DFT results

orthorhombic SnGeO4 [Cmmm, orthorhombic] | r2SCAN | electron mass (along c): 0.20 m_e | electron mass (along a): 0.23 m_e | electron mass (along b): 0.26 m_e
NbP2S6 [P1] | r2SCAN+rVV10 | electron mass (at 12° from [101]): 1.2 m_e | electron mass (at 20° from [11−1]): 1.8 m_e | electron mass (at 19° from [1−1−1]): 3.7 m_e
rhombohedral Ho2GeI2 [R-3m, rhombohedral] | r2SCAN+rVV10 | electron mass (in the ab plane): 0.23 m_e | electron mass (along c): 9.4 m_e
Ba2CaSe3 [Fddd] | r2SCAN+rVV10 | electron mass (along b): 0.40 m_e | electron mass (along a): 0.44 m_e | electron mass (along c): 0.46 m_e
triclinic C9H8ClN9O6 [P-1, triclinic] | r2SCAN+rVV10 | electron mass (at 15° from [111]): 3.7 m_e | electron mass (at 17° from [01−1]): 6.2 m_e | electron mass (at 24° from the normal to the bc plane): 33 m_e
tetragonal LiScCr2O8 [I-4m2, tetragonal] | r2SCAN | electron mass (in the ab plane): 1.1 m_e | electron mass (along c): 1.1 m_e
rhombohedral TiSb3(PO4)6 [R3, rhombohedral] | r2SCAN+U | electron mass (in the ab plane): 3.3 m_e | electron mass (along c): 6.7 m_e
triclinic C4H12O10Sr [P-1, triclinic] | r2SCAN+rVV10 | electron mass (at 28° from the normal to the bc plane): 4.1 m_e | electron mass (at 14° from [11−1]): 4.8 m_e | electron mass (at 18° from the normal to the ac plane): 14 m_e
triclinic YTa3O9 [P1, triclinic] | r2SCAN | electron mass (along [1−10]): 0.51 m_e | electron mass (at 18° from a): 0.55 m_e | electron mass (normal to the ab plane): 12 m_e
rhombohedral Cs2Zn(CO3)2 [R-3m, rhombohedral] | r2SCAN+rVV10 | electron mass (in the ab plane): 0.50 m_e | electron mass (along c): 3.5 m_e
Sr2P2Se6 [R-3] | r2SCAN+rVV10 | electron mass (in the ab plane): 1.4 m_e | electron mass (along c): 1.1 m_e
rhombohedral Na3Sc3PuS8 [R-3m, rhombohedral] | r2SCAN | electron mass (in the ab plane): 5.0 m_e
monoclinic KInGeO4 [P21/m, monoclinic] | r2SCAN | electron mass (along a): 0.33 m_e | electron mass (along b): 0.35 m_e | electron mass (normal to the ab plane): 0.59 m_e
triclinic GaIBr [P1, triclinic] | r2SCAN+rVV10 | electron mass (along [011]): 0.28 m_e | electron mass (at 4° from the normal to the bc plane): 0.45 m_e | electron mass (at 5° from [01−1]): 0.69 m_e
tetragonal Cs2NpI2Br4 [I4/mmm, tetragonal] | r2SCAN+rVV10 | electron mass (in the ab plane): 6.9 m_e | electron mass (along c): 3.2 m_e
monoclinic Li4MnSi2O7 [Cc, monoclinic] | r2SCAN+U | electron mass (along b): 0.52 m_e | electron mass (at 9° from the normal to the bc plane): 0.54 m_e | electron mass (at 9° from c): 0.58 m_e
tetragonal RbNaSe [P4/nmm, tetragonal] | r2SCAN+rVV10 | electron mass (in the ab plane): 0.27 m_e | electron mass (along c): 0.26 m_e
Ca3EuI8 [R-3m] | r2SCAN+rVV10 | electron mass (in the ab plane): 0.62 m_e | electron mass (along c): 0.95 m_e
Fr4MnSb2Cl12 [R-3m] | r2SCAN+U+rVV10 | electron mass (in the ab plane): 0.70 m_e | electron mass (along c): 1.0 m_e
monoclinic BaAgAuSiTe4 [C2, monoclinic] | r2SCAN+rVV10 | electron mass (at 13° from the normal to the bc plane): 0.36 m_e | electron mass (along b): 0.44 m_e | electron mass (at 13° from c): 0.64 m_e
monoclinic Rb3ErTm2Te6 [C2/m, monoclinic] | r2SCAN+rVV10 | electron mass (along a): 0.40 m_e | electron mass (along b): 0.40 m_e | electron mass (normal to the ab plane): 0.71 m_e
orthorhombic CsAgH2I4 [I222, orthorhombic] | r2SCAN+rVV10 | electron mass (along a): 0.30 m_e | electron mass (along b): 0.42 m_e | electron mass (along c): 0.44 m_e
C12H17NO4 [C2/c] | r2SCAN+rVV10 | electron mass (normal to the ab plane): 4.0 m_e | electron mass (along b): 14 m_e
Zr2Se3S3 [Pm] | r2SCAN+rVV10 | electron mass (along b): 0.42 m_e | electron mass (at 4° from a): 0.77 m_e | electron mass (at 4° from the normal to the ab plane): 3.0 m_e